{"compound": "Ta₅GaP₂", "space_group": "I4/mcm, no. 140", "method": "r2SCAN", "formation energy per atom [eV per atom]": -0.69}
{"compound": "NiBi", "space_group": "Cmcm, no. 63", "method": "r2SCAN", "formation energy per atom [eV per atom]": 0.14, "experimental value": "NiBi (P63/mmc): formation enthalpy = -7.8 kJ/mol"}